First-principles data

formula & space group & system & method & remark & result \\
\hline
CuRu2Ti3 (101) surface & P4/mmm, No. 123 & 8.7 Å thick film & HSE06 & - & electronic density of states near the Fermi level (within about 0.2 eV) 0.569 states/eV per atom \\
Ni9SiSb2 & P4/mmm, No. 123 & neutral silicon vacancy, 48 atoms/cell & r2SCAN & - & mean radial shift ⟨Δr⟩ of the defect's first neighbours (negative if inward) 0.007 angstrom; largest atomic shift in the host crystal 0.098 angstrom \\
PtFeRuNb & Pmmm, No. 47 & neutral ruthenium vacancy, 32 atoms/cell & PBEsol & - & electronic density of states near the Fermi level (within about 0.4 eV) 0.841 states/eV per atom; spin polarization around the Fermi energy -24.72 %; cell spin magnetic moment 13.41 μB; max. atomic spin moment m_s 1.990 μB \\
cubic palladium diselenide & - & gallium incorporated on the palladium sublattice, 1 in every 8 substituted & r2SCAN & - & a-axis lattice constant 6.262 angstrom; mean dopant–neighbour distance over the 6 closest atoms 2.678 angstrom; change in cell volume per atom 1.195 % \\
ZnSc2N & Cmcm, No. 63 & - & r2SCAN & - & enthalpy of formation -1.25 eV/atom \\
Ta4SrO11 & P6322, No. 182 & niobium incorporated on the tantalum sublattice (site 2 of 2), 1 in every 8 substituted & r²SCAN+D3(BJ)-ATM & doubtful: it includes the strain energy of another functional's geometry & ΔE_sub 0.78 eV \\
MoGe2O6 (001) surface & C2/c, No. 15 & 7.9 Å thick film & HSE06 & doubtful: the run may have ended in a false, metastable or unconverged electronic or spin state & electronic density of states near the Fermi level (within about 0.2 eV) 0.158 states/eV per atom \\
eulytite (bismuth orthosilicate) & - & cobalt incorporated on the bismuth sublattice, 1 in every 8 substituted & LDA+U & - & cell spin magnetic moment 4 μB; max. atomic spin moment m_s 2.970 μB \\